Within rVV10, a neutral Se-on-Mo antisite in W3MoSe4Te4 (P-6m2) (48-atom cell, from the pure elements) is found to have a ΔEf of 3.99 eV. Within SevenNet-0 (machine-learned potential), the point defect Hg_Zn^× in rhombohedral ordered Hg0.5Zn0.5S (R3m, rhombohedral) (vs. pure elements, 28 atoms/cell) is found to have a ΔEf of 1.25 eV. Within r²SCAN, the point defect V_Pt^× (6-fold site) in orthorhombic MnPt3O6 (Cmmm, orthorhombic) (vs. pure elements, 30 atoms/cell) (remark: not the ground state) is found to have a ΔEf of 2.11 eV. A neutral Ir vacancy in MoIrSi (Pnma) (24-atom cell, from the pure elements) was studied in r²SCAN, where its ΔEf equals 2.27 eV. A neutral Y interstitial in YScFe2CGe2 (Cm) (28-atom cell, from the pure elements) was studied in r2SCAN+rVV10, where its ΔEf equals 4.29 eV. The point defect Te_Cd^× (site 4 of 4) in monoclinic Cd4Zn4S7Te (Pm, monoclinic) (vs. pure elements, 32 atoms/cell) was studied in PET-OMat-S (machine-learned potential), where its ΔEf equals 2.87 eV. Within HSE06+D3(BJ), the point defect V_In^× (site 2 of 4) in monoclinic In4Ga4SSe7 (Cm, monoclinic) (vs. pure elements, 48 atoms/cell) (remark: doubtful: it includes the strain energy of another functional's geometry) is found to have a ΔEf of 2.87 eV. The point defect V_Cu^× (next to 4 Cu, 4 Pd and 4 Pt) in tetragonal Pt2PdCu3 (P4/mmm, tetragonal) (vs. pure elements, 54 atoms/cell) was studied in HSE06 (remark: doubtful: it includes the strain energy of another functional's geometry), where its ΔEf equals 1.56 eV. Within LDA, the point defect V_Ge^× (site 3 of 10) in trigonal Ge10Si3C3 (P3m1, trigonal) (vs. pure elements, 48 atoms/cell) (remark: doubtful: it includes the strain energy of another functional's geometry) is found to have a ΔEf of 0.38 eV. A neutral Pt interstitial in BaIrPtO6 (P312) (27-atom cell, from the pure elements) was studied in HSE06 (remark: doubtful: it includes the strain energy of another functional's geometry), where its ΔEf equals -1.13 eV. Within PET-OMat-S (machine-learned potential), the point defect V_Mg^× (site 2 of 4) in monoclinic ordered Mg0.5Zn0.5Se (Cm, monoclinic) (vs. pure elements, 32 atoms/cell) is found to have a ΔEf of 4.41 eV. A neutral O vacancy in Pb2AlTaO6 (R-3) (40-atom cell, from the pure elements) was studied in r²SCAN, where its ΔEf equals 5.76 eV. The point defect Te_Se^× in trigonal Bi3Te2Se (P-3m1, trigonal) (vs. pure elements, 36 atoms/cell) was studied in PET-OMat-S (machine-learned potential) (remark: doubtful: it includes the strain energy of another functional's geometry), where its ΔEf equals 0.47 eV. The point defect B_i^× in triclinic SiO2 (P1, triclinic) (Si-rich case, periodic cell with 24 atoms) was studied in GGA-PBEsol, where its ΔEf equals 3.69 eV. The point defect O_i^× in trigonal RbAgSiF6 (P312, trigonal) (vs. pure elements, 27 atoms/cell) was studied in r²SCAN, where its ΔEf equals 1.49 eV. Within r²SCAN, the point defect V_Zn^× (next to 4 Al, 4 Ta and 4 Zn) in orthorhombic Ta2Zn3Al3 (Pmmm, orthorhombic) (vs. pure elements, 32 atoms/cell) is found to have a ΔEf of 1.32 eV.